First-principles data

Y$_{3}$NiAl$_{3}$Ge$_{2}$ in #189, (10$\bar{1}$0)-oriented surface, 17.9 Å thin film by GAM → surface energy 1.31 J/m²